Calculations on the (112̄0) facet of K₂PtSi₂ (potassium platinum silicide) (P3̄m1, #164) (8.6 Å thin film) with r²SCAN yield an electron affinity (EA) of 3.56 eV.

With HSE03, we obtain for the (110) surface of zinc-blende GaAs (F-43m) (10.0 Å film) an electron affinity (EA) of 4.05 eV. Experiment gives it an electron affinity of 4.07 eV (single crystal, (110) face, photoelectric threshold minus gap).

With LDA, we obtain for a nanosheet of r-BN (R3m, #160) (2-layer-thick film) (remark: doubtful) an electron affinity (EA) of 1.82 eV. Experiment gives BN (cubic, F-43m) an electron affinity of -0.3 eV.

With GGA-PBE, we obtain for α-PbO2-type SnO₂(100) surface (Pbcn, #60) (4.7 Å thin film) an electron affinity (EA) of 6.28 eV. Experiment gives SnO2 (P42/mnm) an electron affinity of 4.8 eV.

With HSE06@PBE, we obtain for As1 Ga1 In1 P1(010) surface (Cm, #8) (4.1 Å thin film) an electron affinity (EA) of 3.40 eV.

Calculations on the (110) surface of C (Fd-3m) (15.1 Å film, hydrogen-capped) with HSE06@PBE yield an electron affinity (EA) of 0.83 eV.

With HSE, we obtain for Ge2 Sb2 Te5(010) surface (Cm, #8) (12.2 Å thin film) an electron affinity (EA) of 4.05 eV.

With PBE+D3(BJ), we obtain for clinopyroxene MgGeO₃(001) surface (C2/c, #15) (7.7 Å thin film) (remark: doubtful: the cells may differ in a second way, such as a distortion that only some of them made, so their differences needn't come from the stated change) an electron affinity (EA) of 4.54 eV.